Calculated properties

- bare (111)-oriented platinum surface, O atom (in CO; bonded to C) of the adsorbed product of the step CoCp(CO)2 → Co(C5H5)(CO)* + CO*, surface coverage 0.94 nm⁻²: RPBE ΔSCF on r²SCAN+rVV10 geometries (remark: its lab check passed, but had no case like this; not fully relaxed in its magnetic state; the product may have lower forms) O 1s binding energy (referenced to the Fermi level, calibrated to one measured line) 531.02 eV
- BPSG with an atomic ratio B:P:Si = 3:2:14 (modeled as Si28B6P4O75), reaction Si-O + H2S → Si-SH + H-O of one molecule with one Si-O bond, one bond chosen as representative, 1.62 Å long, coordination 4 O at the attacked Si and 2 Si at the leaving O, angle at that O 136°: r²SCAN+rVV10 (remark: barely checked against measurements; the glass is a bond-switching model; probably about 0.2 eV too low, to judge by coupled cluster on molecules) transition state energy E_TS (referenced to the free gas and pristine glass) 2.25 eV, barrier to reaction from the molecule's energetically most favourable state beside the bond 1.75 eV
- ordered Hf0.5Zr0.5O2 in Pc, monoclinic, Mn at the Hf position, polar orthorhombic phase, Hf and Zr in alternate (001) planes, charge +1, spin 2, about C1 symmetry, nucleus: O with 1 Mn at 1.90 Å, 1 Hf at 2.10 Å and 1 Zr at 2.26 Å, 1.9 Å from the atom with the most spin: r²SCAN on HSE06 geometries (remark: a state with opposed spins is lower; the ground state is unsure; in a test radical the isotropic part was over 25% off the all-electron value) ¹⁷O isotropic hyperfine coupling constant -9.38 MHz, ¹⁷O anisotropic HFCC A_aniso (A∥ = A_iso + 2A_aniso) -9.50 MHz
- bare (111)-oriented aluminum surface, reacted NO (split into N (on Al) and O (on Al)), surface coverage 0.91 nm⁻²: r²SCAN on r²SCAN+rVV10 geometries (remark: other products may be lower) surface work function in the presence of the adsorbate 4.15 eV
- amorphous HfO2 bearing 6.7 fluorine atoms per square nanometer, surface Hf atom (bonded to 4 O and 2 F, and to Cl of the adsorbate; 3.3 Å below the adsorbate-free surface's top heavy atom) beside reacted SiCl4 (split into Cl3Si (on O) and Cl (on Hf)), surface coverage 0.84 nm⁻²: HSE06 ΔSCF on r²SCAN+rVV10 geometries (remark: its lab check passed, but had no case like this; one small patch, and a learned potential made the glass; the surface is metastable, as it has a lower form; its calibration, in a metal, may not carry over; other products may be lower; less sure for a transition metal in a compound) Hf 4f7/2 core-level binding energy (CLBE, from the surface's pre-adsorption vacuum level, aligned to one measured peak) 22.50 eV
- V_Ga near the SiO2/GaN interface on the polar faces of GaN, 3.3 Å into the GaN from its (0001) gallium-face interface with SiO2 (interface 1): HISS (remark: one site in one model; shallow levels aren't counted; the defect moves or rebonds away from this site; a broken-symmetry spin state) equilibrium trap charge state with the Fermi level at E_v of GaN 4 e, stable charge state for the Fermi level at the GaN conduction band minimum -3 e
- beta-Ga2O3 in C2/m, Zr on Ga's site next to a vacancy of O, on the Ga site with 6 O neighbours at a mean 2.00 Å and the O site with 3 Ga neighbours at a mean 1.87 Å, net spin 1 μB at charge +2 and 0 μB at charge +1, in a metastable form at charge +2: HSE06 hybrid DFT (remark: one charge is never the lowest (negative U); the pair isn't bound at some charges) offset ΔQ of the potential energy curve minima for charge states +2 and +1 3.75 amu^½ Å, largest shift in atomic position between the relaxed +2 and +1 charge states 0.27 Å
- the second intermediate in the aqueous cleavage of the Mo-O bond of MoO2(OH)-OMoO2OH (a cluster model of MoO3) by H3PO4, 4 further explicit waters, etchant at 1 mol/L, a path on which the metal first binds the new group; at this point: with the bond whole and a new group other than water on the metal: ωB97M-V/SMD//B3LYP-D4 Wiberg bond index (WBI) for the Mo-O bond to the departing group 0.18, central Mo atomic charge (IAO) 1.88 e, leaving-oxygen IAO charge -0.80 e
- 2H-aluminium nitride, Au at the Al position, μ_tot(q = -1) = 1 μB, μ_tot(q = -2) = 0 μB: r2SCAN meta-GGA (remark: the carrier changes its orbital on the way; from an extrapolated curve; such barriers missed their lab check, and real ones can be far lower) classical h⁺ capture barrier (CCD curve crossing, q_initial = -2) 0.92 eV
- substitutional W (on Si) at the (131) twin interface in Strukturbericht C54 TiSi2, 1.37 solute atoms per nm², with a the shortest axis and c the longest: r2SCAN meta-GGA shortest tungsten-silicon distance 2.43 Å, shortest tungsten-titanium distance 2.71 Å, net Bader charge of the W solute atom -0.11 e, segregation-induced normal expansion of the grain boundary, relative to the undecorated boundary 0.11 Å
- Pca2₁ Hf0.5Zr0.5O2 with 6.25% Sn on the cation sites, in-plane lattice fixed to the polar phase's (001) plane at 0% biaxial strain, most stable orientation of this phase, one Hf15Zr15Sn2O64 special quasirandom structure: r²SCAN+rVV10 average Bader charge per Sn atom 2.60 e, average Bader charge per Hf atom 2.73 e, average Bader charge per Zr atom 2.69 e, average Bader charge per O atom -1.35 e
- gas-phase reaction WF6 + PH3 → W(PH2)F5 + HF: r²SCAN-D4//ωB97X-D3(BJ) (remark: the same calculation in ωB97M-V missed its lab check on activation energies) activation enthalpy ΔH‡ at 298 K for the singlet pathway from isolated reactants 153.6 kJ/mol
- (101) surface of α-cristobalite SiO2 with 4.9 Q³ silanols/nm², band of the O-H stretch of weakly hydrogen-bonded OH bonded to Si (the lower in wavenumber of 2 such; one mode per cell) at the reacting site after the step O-H* + HfCp2Me2 → O-Hf(C5H5)2Me* + CH4, in-plane cell area of 1.6 nm²: rev-vdW-DF2 (remark: not checked against measurements; the product may have lower forms) surface-normal component of the infrared intensity per cell 170 km/mol
- Ru substituting for Mo at the coincidence interface of tetragonal MoSi2(110) with β-Si3N4(0001), one solute atom per 0.53 nm², matched at 3:1 surface cells, rotated by 29.9°, Si3N4 strained by 3.1% and 2.8%: RPBE (remark: not checked against measurements; an idealized interface, with no sites tried inside the Si3N4) solute segregation energy to the energetically preferred site from a substitutional site in bulk MoSi2 (negative if bound) -2.18 eV
- aqueous conversion of [Sn(C2H3O2)(OH)4(H2O)]⁻ (octahedral, singlet, ligand bound by 1 carboxyl O) to [Sn(C2H3O2)(OH)4]⁻ (octahedral, singlet, ligand bound by 2 carboxyl O), balanced by liquid water; ligand, in any protonation state: acetate: ωB97M-V/SMD//B3LYP-D4 with 12 explicit outer waters and a learned potential's vibrations (remark: not checked against measurements; unsure by about 10 kJ/mol) standard free energy change ΔG° at 25 °C 18.0 kJ/mol
- initially bare α-Al2O3(0001), then modified (added HF: 0.7 per nm²), recoil ejection of F from the surface, topmost F, bonded to 1 surface Al atom, initial velocity along the outward normal, 1.37 nm² supercell, T = 0 K: PBEsol on r²SCAN geometries (remark: not checked against measurements) ΔE for removal of neutral F to infinity (all atoms frozen) 7.55 eV
- CHOH* → COH* + H* over the clean Al-terminated D023-ZrAl3(110) surface: RPBE//rev-vdW-DF2 activation energy (E_a) relative to the adsorbed reactant state 1.26 eV
- adatom of H on free-standing monolayer WSe2 (2H) under 2% biaxial compression: r²SCAN+rVV10 (remark: the same atoms are lower as another defect; not checked against measurements) binding energy of the free neutral atom to the sheet (positive if bound) 0.35 eV
- monoclinic zirconium(IV) oxide, vanadium at the Zr position, charge +2, spin 1/2, about C1 symmetry, nucleus: Zr with 7 O at 2.03 to 2.23 Å, 2.22 Å from the atom with the most spin: HSE06 hybrid DFT (remark: hardly checked against measurements for such a metal; a lower, rearranged state exists; the isotropic part is numerically unsure by about 3 MHz; the isotropic part lacks core polarization) a_iso(⁹¹Zr) 9.84 MHz
- 4H-carborundum, P at the Si position complexed with Mg at the Si position, 4H polytype, charge -1, C1 symmetry, local vibrational mode: the 2nd highest of 2, mostly of atoms other than the defect's P, in a phonon gap: r2SCAN meta-GGA kinetic energy distribution (KED) fraction for one carbon atom 1.74 Å from the defect's phosphorus 0.60, mode KE fraction on one nearby Mg 0.05, kinetic energy distribution (KED) fraction for one carbon atom 1.84 Å from the defect's phosphorus 0.04, kinetic energy distribution (KED) fraction for one carbon atom 1.82 Å from the defect's phosphorus 0.03, fraction of the mode's kinetic energy localized on the defect's P atom 0.02
- TiTaN2 in I41/amd, F migration by the interstitial mechanism, in the slowest direction, nearly isotropic: RPBE + harmonic transition-state theory on rescaled r²SCAN geometries and vibrations (remark: not checked against measurements; the real crystal is probably full of vacancies, unlike this ideal one; most of the impurity would be trapped at vacancies, so a measured diffusivity would be lower) log₁₀[D(100 °C)/(m² s⁻¹)] -19.2, log₁₀[D(400 °C)/(m² s⁻¹)] -13.8, log₁₀[D(800 °C)/(m² s⁻¹)] -11.3, Arrhenius activation energy E_a of diffusion at 400 °C 0.90 eV, log₁₀ of the diffusivity prefactor in m²/s at 400 °C -7.1
- WSi2 in I4/mmm, C11b structure, in tension along [111], other stresses relaxed: r2SCAN meta-GGA (remark: past the first instability in r2SCAN) minimum acoustic wave modulus ρv_min² (12.5% strain in tension) 74.8 GPa, minimum acoustic wave modulus ρv_min² (15% strain in tension) 39.5 GPa
- rutile titanium(IV) oxide in P4_2/mnm, tetragonal, Mo at the Ti position, charge 0, spin 1, about C2h symmetry, nucleus: Ti with 6 O at 1.93 to 2.00 Å, 3.59 Å from the atom with the most spin, mean of 2 alike: r²SCAN on HSE06 geometries (remark: not checked against measurements) nuclear quadrupole coupling constant C_Q of ⁴⁷Ti -17.0 MHz
- substitutional Si on the Mo site in amorphous Mo2C, average over sites: RPBE on r²SCAN geometries (remark: not checked against measurements; a learned potential made the glass; sites were chosen for an easy hop of the host's atom) ΔE‡ for the hop into a neighboring Mo vacancy 0.69 eV
- zircon (ZrSiO4), Zr vacancy, μ_tot(q = -1) = 1 μB, μ_tot(q = -2) = 0 μB: HISS (remark: one charge is never the lowest (negative U)) offset ΔQ of the potential energy curve minima for charge states -1 and -2 2.22 amu^½ Å, largest shift in atomic position between the relaxed -1 and -2 charge states 0.19 Å
- gaseous Se(NH2)(NEt2), name: amido(diethylamido)selenium: r²SCAN-D4//ωB97X-D3(BJ) (remark: not checked against measurements) vertical IP 8.15 eV
- In(OH)2(H2O)-OSn(OH)3 cluster (model of an In-, Ga-, Zn- or Sn-based oxide such as IGZO or ITO) undergoing In-O bond cleavage by HF2⁻ in aqueous solution, 3 additional explicit H₂O, etchant at 1 mol L⁻¹, path starting with binding of the new group at the metal center: ωB97M-V/SMD//B3LYP-D4 (remark: this method missed its lab check; the metal has fewer neighbors than in many solids, so may react far more easily than its film; the metal may hold too few waters; ωB97M-V's barriers on metals are below measured ones; forms with a further bridge, which can be much lower, were left out) ΔG‡ component at 25 °C from the electronic energy in vacuum 14.9 kJ/mol, continuum solvation contribution to the Gibbs energy of activation at 25 °C 41.7 kJ/mol, zero-point component ΔE_ZPE of the Gibbs activation energy at 25 °C -3.4 kJ/mol, thermal contribution to the activation enthalpy (excluding zero-point energy) at 25 °C -1.3 kJ/mol, entropic barrier −TΔS‡ at 25 °C 1.8 kJ/mol
- gas-phase dissociation YH(NMe2)2⁺ → Y(NMe2)2⁺ + H: ωB97M-V//ωB97X-D3(BJ) (remark: not checked against measurements) ΔE_diss(0 K) 1.05 eV
- intermetallic Al3Hf in I4/mmm, tetragonal, self-supporting film (orientation (112), thickness 0.94 nm), D0₂₂ structure, 4 atomic layers, 300 K, current along [11-1]: PBEsol on rescaled r²SCAN geometries (remark: not checked against measurements) G_ball/W 5.06 G₀/nm, specific ballistic conductance G_b/A 0.417 ×10¹⁵ S/m², ratio of ballistic conductance per cross-sectional area to that of the bulk 0.861, electrical conductivity normalized to the bulk value for the same constant relaxation time 0.507
- P substituted for Mo at the coincidence interface of tetragonal MoSi2(110) and the O-terminated α-quartz SiO2(0001) surface, 1.59 nm² of interface per solute atom, surface cell ratio 9:7, relative rotation 19°, residual SiO2 strain 4.4% / 4%: r2SCAN meta-GGA (remark: not checked against measurements; an idealized interface, with no sites tried inside the SiO2; the partner has distorted; the conductor would break within itself first; the fracture surfaces are metastable; the bare oxygen-rich face may have a lower form) ΔE_FS of a substitutional solute, bulk MoSi2 site to MoSi2 fracture surface (negative if bound) -7.57 eV
- single Os adatom on clean TaC(100): rev-vdW-DF2 (remark: the same calculation in r2SCAN+rVV10 missed its lab check on barriers) lowest hopping diffusion barrier 0.371 eV
- indium gallium oxide (amorphous, 2 In per 1 Ga), O atom (bonded to 3 In and 1 Ga; to 2 In and 1 Ga without the defect; 3.56 Å from the defect) at interstitial H (charge -1; as a hydroxyl; nearest metals Ga at 2.5 Å, In at 2.7 Å, In at 2.8 Å, In at 3.0 Å and In at 3.1 Å): r2SCAN meta-GGA (remark: not checked against measurements; a learned potential made the glass; it may ionize in a larger cell; metals trap two of the electrons, and in HSE06 such forms are almost never as stable as charge +1; includes a lasting rearrangement of the glass; without the cell's charged background, about 0.2 eV higher per unit of positive charge; with the core hole its sign may differ) ΔE_B(O 1s, initial state) with respect to the pristine-film O average 0.17 eV, O 1s binding energy shift without final-state effects, relative to the same atom in the absence of the defect 0.12 eV